{"compound": "gaseous Me2S2⁻", "system": "doublet, anion of: dimethyl disulfide", "method": "ωB97X-D3(BJ)", "net Hirshfeld charge on each CH₃ fragment [e]": -0.14, "Hirshfeld atomic charge of each S [e]": -0.36, "net spin population on each CH₃ unit in the Hirshfeld (stockholder) scheme": 0.04, "lowest integrated spin density on a single S atom (Hirshfeld partitioning)": 0.46, "max. Hirshfeld spin on any one S atom": 0.47}
{"compound": "gaseous HOCH2CH2OH", "system": "name: ethylene glycol", "method": "r²SCAN-D4//ωB97X-D3(BJ)", "adiabatic ionization energy (AIE) [eV]": 9.20}
{"compound": "fluorine-on-oxygen substitutional defect in InGaZnO₄ (amorphous, low density, 5.24 g/cm³)", "system": "Fermi level at the conduction band minimum, against ½F2 and ½O2", "method": "r2SCAN", "remark": "a learned potential made the glass; not checked against measurements", "σ(E_f) over sites, q = +1 [eV]": 0.29}
{"compound": "gaseous COBr", "system": "name: bromooxocarbon", "method": "B2GP-PLYP-D3(BJ)//ωB97X-D3(BJ)", "adiabatic ionization energy (AIE) [eV]": 8.28}
{"compound": "amorphous InGaZnO_x (In/Ga/Zn molar ratio 3/2/1)", "system": "In atom (neighbours O at 2.12, 2.12, 2.14, 2.14 and 2.16 Å; nearest metal Zn at 3.07 Å; 2.2 Å from the defect) at an O vacancy (charge +2; the missing O was bonded to 2 In and 1 Ga; nearest metals In at 2.2 Å, Ga at 2.3 Å, In at 2.6 Å, In at 3.0 Å and Ga at 3.4 Å)", "method": "r²SCAN ΔSCF", "remark": "not checked against measurements; a learned potential made the glass; without the cell's charged background, about 0.2 eV higher per unit of positive charge", "In 3d core-level binding energy shift relative to the In average in the defect-free film [eV]": 0.33}
{"compound": "amorphous silicon nitride with 20 at.% incorporated H (SiN:H, simulated as Si₄₄N₆₂H₂₆)", "system": "reaction Si-H + CH3OH → Si-OCH3 + H2 of one molecule with one Si-H bond, at one 1.47 Å bond picked as typical, with the attacked Si bonded to H at 1.47, N at 1.70, N at 1.73 and N at 1.78 Å, and the leaving H to 1 Si, in the product", "method": "r²SCAN+rVV10", "remark": "the glass is a bond-switching model", "Bader charge on the attacked Si atom [e]": 3.14, "Bader charge on the O atom of the molecule [e]": -1.44}
{"compound": "Pd₂Al₃", "space_group": "P3̄m1", "system": "complex of one Pd atom on an Al site and one Al vacancy", "method": "RPBE", "remark": "the same calculation in r2SCAN missed its lab check on diffusion in compounds; its lowest form is 2 × Al vacancy plus Pd interstitial; a lower path may exist", "activation energy for c-axis migration, measured from the lowest-lying metastable configuration on the path [eV]": 0.96, "saddle-point energy relative to the unreconstructed defect, along c [eV]": 0.79}
{"compound": "wurtzite aluminum nitride", "system": "Cr substituting for Al (Cr_Al), in its lowest form at each charge", "method": "r2SCAN", "remark": "not checked against measurements", "relaxation volume for q = -1, EF at the VBM [Å3]": 5.6, "relaxation volume ΔV_rel of the -1 charge state, Fermi energy at the conduction band edge [Å3]": -1.2, "linear strain dependence of the formation energy under in-plane biaxial tension on (001), defect charge -1, Fermi level pinned at the valence band edge [meV/%]": -251, "strain derivative of the defect formation energy under uniaxial tension along [100], charge state -1, Fermi level at the VBM [meV/%]": -90}
{"compound": "(111) surface of silicon with one Cl atop every top-layer Si atom", "system": "etch step H(g) → H (on the site's own Si), with the surface's Si-Si (the named bond) parted (the first reaction of H• near the Si-Si back bond of (*Si)2SiCl2; once the site has reacted with 1 Cl2), 1.15 nm² cell", "method": "RPBE//r²SCAN+rVV10", "remark": "not checked against measurements; an adsorbed atom starts beneath the surface; includes the strain of a crowded layer; its electronic state is in doubt; the path was followed in a higher electronic state", "reaction energy from the separated reactants to the product [eV]": -2.53}
{"compound": "amorphous InGaZnO_x (In/Ga/Zn molar ratio 1/3/2)", "system": "In atom (bonded to 5 O; 3.87 Å from the defect) at an O vacancy holding one H (charge +1; as H on metal; the missing O was bonded to 2 In, 1 Ga and 1 Zn; nearest metals Ga at 1.7 Å, In at 2.1 Å, In at 2.6 Å, Zn at 2.6 Å and Ga at 3.7 Å)", "method": "r2SCAN", "remark": "such values missed their lab check, which had only other elements; a learned potential made the glass", "¹¹⁵In C_Q [MHz]": -241, "quadrupole asymmetry parameter η": 0.44}
{"compound": "single gas-phase pair of neutral Cl and Pb atoms", "system": "lowest electronic state found, relative to the separate atoms", "method": "scalar-relativistic CCSD(T)", "remark": "not checked against measurements; less sure, as one determinant describes the pair poorly", "V(r = 0.5 Å) [eV]": 1994.2}
{"compound": "pristine amorphous HfO₂ surface", "system": "ligand transfer O* + SOCl2 → O-SOCl* + Cl*, which hands Cl to a top Hf atom (originally bonded to 5 O), 1.19 nm² cell", "method": "r²SCAN+rVV10", "remark": "one patch of a glass that a learned potential made", "change in zero-point energy on adsorption, before reaction [eV]": 0, "ΔE_ZPE for the reaction, from isolated reactants to product [eV]": 0.04}